Computed values

Task: estimate the PBEsol ΔSCF on r2SCAN geometries result for the (H_i + Mg_Ga) complex in monoclinic gallia (charge 0, on the Ga site with 6 O at 1.94 to 2.07 Å, atom: O with 2 Ga at 1.80 to 1.91 Å and 1 Mg at 2.00 Å, 2.0 Å from the defect) (remark: such values missed their lab check).
Answer: ΔEB(O 1s) relative to the same site in the perfect lattice -0.55 eV and O 1s XPS chemical shift vs. the mean of all oxygen sites in the defect-free crystal -0.77 eV

Q: What does ωB97M-V//ωB97X-D3(BJ) give for the gas-phase dissociative electron attachment e⁻ + SbH2Me → SbH2 + CH3⁻ (remark: not checked against measurements)?
A: The thermodynamic threshold energy at 0 K is 2.33 eV.